Computed values

Formula & Symmetry & System & Theory & Remark & Result & lab value \\
\hline
Ni4Au2Cu2Ag & Cm & - & HSE06 & doubtful: it includes the strain energy of another functional's geometry & heat of formation 0.01 eV per atom & - \\
IrB(100) surface & P4/nmm & 8.5 Å film & PBEsol & - & electron work function 5.23 eV & - \\
CoO8Cl2 & R-3 & sheet, 1 layer & rVV10 & - & magnetization M 0.27 Bohr magnetons per atom & - \\
In3AlN4 & Amm2 & neutral indium-site vacancy (site 2 of 2), 32-atom cell & HSE06 & - & calculated largest spacing between adjacent energy levels near the Fermi level 0.861 eV; calculated E_gap (HOMO-LUMO) 0.861 eV; net spin magnetisation per cell 3 μ_B; largest single-site spin moment (m_max) 0.684 μ_B & - \\
SnSiGe2C4 & I212121 & - & r²SCAN & - & heat of formation 0.29 eV per atom & - \\
Mg3Zn8Al & R3m & tin incorporated on the aluminum sublattice, 1 in 4 & r²SCAN & - & unit-cell edge length a 5.145 angstrom; unit-cell parameter c 25.23 angstrom; average nearest-neighbor distance at the 16-coordinate dopant site 3.101 angstrom; ΔV_atom/V_atom 1.466 % & - \\
tetragonal BaTiO3 & P4mm & - & GW (G₀W₀@r²SCAN) & - & calculated largest spacing between adjacent energy levels near the Fermi level 3.434 eV; calculated E_gap (HOMO-LUMO) 3.434 eV & band gap 3.3 eV (tetragonal) \\
Mn2RuZnN & P4/mmm & neutral ruthenium-site vacancy, 40-atom cell & HSE06 & - & density of electronic states g(E) within roughly 0.4 eV on either side of the Fermi level 0.296 states/eV per atom; net spin magnetisation per cell 0.000 μ_B; largest single-site spin moment (m_max) 3.569 μ_B & - \\
Cr2Ti3NbN6 & P3m1 & Bi substituting for Nb, 1 in 4 & r²SCAN & - & density of electronic states g(E) within roughly 0.4 eV on either side of the Fermi level 0.321 states/eV per atom; spin polarization P close to the Fermi level -13.88 %; net spin magnetisation per cell 18.15 μ_B; largest single-site spin moment (m_max) 2.517 μ_B & - \\
Ba3NiRu2Ir3As6 & F222 & - & PBEsol & - & heat of formation -0.67 eV per atom & - \\
Nb4Mo2Si3Ge & Amm2 & - & SCAN & doubtful: it includes the strain energy of another functional's geometry & heat of formation -0.50 eV per atom & - \\
YSiO(11-20) surface & R-3m & 3.8 Å film & PBEsol & - & E_surf 1.28 J/m^2 & - \\
Zr2Rh3Si & R-3m & neutral Si-on-Rh antisite, 24-atom cell & r²SCAN & doubtful: the result may have an error that comes from the set-up or the analysis & mean radial displacement of the defect's first coordination shell (positive outward) -0.013 angstrom & - \\
LaYAsSb(11-20) surface & R3m & 6.5 Å film & AM05 & - & electron affinity χ 3.25 eV & - \\
Ti4VAl2C3 & R-3m & Cl substituting for C (next to 3 Ti and 3 V), 1 in 12 & HSE12s & - & density of electronic states g(E) within roughly 0.4 eV on either side of the Fermi level 0.316 states/eV per atom & - \\
Ca2Ir3Si & R-3m & neutral hydrogen interstitial, 24-atom cell & TASK & - & density of electronic states g(E) within roughly 0.4 eV on either side of the Fermi level 0.471 states/eV per atom & - \\